1. CaPb2Te3 (Immm, No. 71): r²SCAN atomic volume 34.3 Å³/atom
2. MgFeNi2C (P4/mmm, No. 123): r²SCAN (remark: doubtful) atomic volume 11.2 Å³/atom